{"formula": "HfSnGeSiO8", "sg": "C2, monoclinic", "xc": "PBE", "harmonic average of the effective mass of holes over crystal directions [m_0]": 5.186}
{"formula": "Sn3GeSi8", "sg": "P1, triclinic", "xc": "r2SCAN", "harmonic average of the effective mass of holes over crystal directions [m_0]": 0.162}
{"formula": "HfZr2S4Se2", "sg": "Cm, monoclinic", "xc": "PBE+D3(BJ)", "harmonic average of the effective mass of holes over crystal directions [m_0]": 0.370, "isotropic shear modulus μ (Hill approximation) [GPa]": 27.07, "Young's modulus E in the Hill approximation [GPa]": 65.55, "Γ-point frequency of the computational cell's topmost phonon branch [cm^-1]": 319.2, "formation energy referenced to the C2/m phases of Hf3S4Se2 and Zr3S4Se2 [meV atom⁻¹]": -0.547}
{"formula": "W2MoS5Te", "sg": "Cm, monoclinic", "case": "sheet, 1 layer", "xc": "GLLB-SC", "harmonic average of the effective mass of holes over crystal directions [m_0]": 0.530}
{"formula": "Na2Ba6BiSbO12", "sg": "R-3, rhombohedral", "xc": "LDA", "harmonic average of the effective mass of holes over crystal directions [m_0]": 2.205, "isotropic shear modulus μ (Hill approximation) [GPa]": 44.73, "Young's modulus E in the Hill approximation [GPa]": 115.8, "Γ-point frequency of the computational cell's topmost phonon branch [cm^-1]": 607.0, "formation energy referenced to the R-3c phases of NaBa3BiO6 and NaBa3SbO6 [meV atom⁻¹]": 0.675, "polycrystalline Poisson's ratio ν (Hill average)": 0.294}
{"formula": "ordered Mg0.625Zn0.375S0.75Se0.125Te0.125", "sg": "Cm, monoclinic", "xc": "PBEsol", "harmonic average of the effective mass of holes over crystal directions [m_0]": 0.474, "formation energy referenced to the Cm phases of Zn8S6SeTe and Mg8S6SeTe [meV atom⁻¹]": 8.968}
{"formula": "ordered MgZnSi0.5Ge0.5S4", "sg": "C2/m, monoclinic", "xc": "r2SCAN", "remark": "doubtful: the gap is so narrow that the bands may be inverted", "harmonic average of the effective mass of holes over crystal directions [m_0]": 1.106}
{"formula": "2H-WSSe", "sg": "P63mc, hexagonal", "case": "sheet, 3 layers", "xc": "GLLB-SC", "harmonic average of the effective mass of holes over crystal directions [m_0]": 1.047}
{"formula": "Ag8SO3", "sg": "F-43m, cubic", "xc": "r2SCAN+D3(BJ)-ATM", "harmonic average of the effective mass of holes over crystal directions [m_0]": 0.537, "Γ-point frequency of the computational cell's topmost phonon branch [cm^-1]": 584.7}
{"formula": "BP", "sg": "P63/mmc, hexagonal", "case": "sheet, 2 layers", "xc": "rVV10", "harmonic average of the effective mass of holes over crystal directions [m_0]": 0.141}
{"formula": "ordered In0.5Ga0.5Se0.5Te0.5", "sg": "R3m, rhombohedral", "case": "sheet, 1 layer", "xc": "r2SCAN+rVV10", "harmonic average of the effective mass of holes over crystal directions [m_0]": 0.215}
{"formula": "ordered Sn0.5Si0.5HfO4", "sg": "Imm2, orthorhombic", "xc": "PBE", "harmonic average of the effective mass of holes over crystal directions [m_0]": 1.743, "isotropic shear modulus μ (Hill approximation) [GPa]": 94.35, "Young's modulus E in the Hill approximation [GPa]": 244.3, "Γ-point frequency of the computational cell's topmost phonon branch [cm^-1]": 801.1, "formation energy referenced to the Immm phases of SnSi3O8 and SnHf3O8 [meV atom⁻¹]": 68.37, "polycrystalline Poisson's ratio ν (Hill average)": 0.295}
{"formula": "LiO4I", "sg": "I41/a, tetragonal", "case": "sheet, 1 layer", "xc": "PBE+D3(BJ)", "harmonic average of the effective mass of holes over crystal directions [m_0]": 2.734}
{"formula": "ordered Sn0.2Si0.7Ge0.1", "sg": "Cm, monoclinic", "xc": "r2SCAN", "harmonic average of the effective mass of holes over crystal directions [m_0]": 0.173, "formation energy referenced to the C2/m phases of SnGe4 and SnSi4 [meV atom⁻¹]": 5.927}
{"formula": "LaScBiAlO6", "sg": "R3", "xc": "PBE", "remark": "doubtful", "harmonic average of the effective mass of holes over crystal directions [m_0]": 2.774}
{"formula": "ordered PbZr0.5Ti0.5O3", "sg": "I4/m, tetragonal", "xc": "PBE", "harmonic average of the effective mass of holes over crystal directions [m_0]": 0.710, "Γ-point frequency of the computational cell's topmost phonon branch [cm^-1]": 760.6}
{"formula": "ordered In0.125Ga0.5Al0.375As", "sg": "Pm, monoclinic", "xc": "r2SCAN+D3(BJ)", "harmonic average of the effective mass of holes over crystal directions [m_0]": 0.177}
{"formula": "MoSSe", "sg": "P63mc, hexagonal", "xc": "LDA (VWN)", "harmonic average of the effective mass of holes over crystal directions [m_0]": 0.790}
{"formula": "BaSrH3NO6", "sg": "P-6", "xc": "PBEsol", "remark": "doubtful", "harmonic average of the effective mass of holes over crystal directions [m_0]": 1.832}
{"formula": "Mg2TiSiO6", "sg": "Cm, monoclinic", "xc": "WC", "harmonic average of the effective mass of holes over crystal directions [m_0]": 3.374, "formation energy referenced to the C2/m phases of MgSiO3 and MgTiO3 [meV atom⁻¹]": 27.76}
{"formula": "ordered W0.5Mo0.5S0.5Se1.5", "sg": "Cm, monoclinic", "xc": "LDA", "harmonic average of the effective mass of holes over crystal directions [m_0]": 0.852}
{"formula": "HfGeSi4N8", "sg": "P1", "xc": "LAK", "remark": "doubtful", "harmonic average of the effective mass of holes over crystal directions [m_0]": 1.536}
{"formula": "ordered ScAl0.5In0.5O3", "sg": "R3, rhombohedral", "xc": "PBE", "harmonic average of the effective mass of holes over crystal directions [m_0]": 1.647, "isotropic shear modulus μ (Hill approximation) [GPa]": 78.01, "Young's modulus E in the Hill approximation [GPa]": 203.9, "Γ-point frequency of the computational cell's topmost phonon branch [cm^-1]": 627.9, "formation energy referenced to the R3c phases of ScInO3 and ScAlO3 [meV atom⁻¹]": 22.70, "polycrystalline Poisson's ratio ν (Hill average)": 0.307}
{"formula": "ZrPI", "sg": "P3m1, trigonal", "xc": "PBE+D3(BJ)", "harmonic average of the effective mass of holes over crystal directions [m_0]": 1.063, "isotropic shear modulus μ (Hill approximation) [GPa]": 24.40, "Young's modulus E in the Hill approximation [GPa]": 58.81, "second-order elastic constant C11 [GPa]": 95.34, "second-order elastic constant C12 [GPa]": 20.95}
{"formula": "ScIn2Al3N6", "sg": "Cm, monoclinic", "xc": "SCAN", "harmonic average of the effective mass of holes over crystal directions [m_0]": 1.181}
{"formula": "GeCSi4", "sg": "C2221, orthorhombic", "xc": "TPSS", "harmonic average of the effective mass of holes over crystal directions [m_0]": 0.363}
{"formula": "ordered AlP0.5Sb0.125As0.375", "sg": "R3m, rhombohedral", "xc": "PBEsol", "harmonic average of the effective mass of holes over crystal directions [m_0]": 0.260, "formation energy referenced to the R3m phases of Al2PAs and Al2PSb [meV atom⁻¹]": 8.802}
{"formula": "ordered Mg0.125Cd0.125Zn0.75O", "sg": "Cm, monoclinic", "xc": "LAK", "harmonic average of the effective mass of holes over crystal directions [m_0]": 0.681}
{"formula": "ScIn2GaO6", "sg": "R3", "xc": "PBE", "remark": "doubtful", "harmonic average of the effective mass of holes over crystal directions [m_0]": 1.742}
{"formula": "ordered Cd0.25Mg0.5Zn0.25S0.75Se0.25", "sg": "Cm, monoclinic", "xc": "r2SCAN+rVV10", "harmonic average of the effective mass of holes over crystal directions [m_0]": 0.547, "formation energy referenced to the R3m phases of CdZn3S3Se and CdMg3S3Se [meV atom⁻¹]": 6.293}
{"formula": "ordered GeS0.5Se0.5", "sg": "P21/m, monoclinic", "xc": "rVV10", "harmonic average of the effective mass of holes over crystal directions [m_0]": 0.560, "isotropic shear modulus μ (Hill approximation) [GPa]": 16.77, "Young's modulus E in the Hill approximation [GPa]": 42.43, "polycrystalline Poisson's ratio ν (Hill average)": 0.265}
{"formula": "MoSeTe", "sg": "C2/m, monoclinic", "xc": "PBE+D3(BJ)", "harmonic average of the effective mass of holes over crystal directions [m_0]": 1.453}